HSE gives trigonal Zn2Pt2LaEu (P-3m1) a formation energy from the elements of -0.87 eV per atom.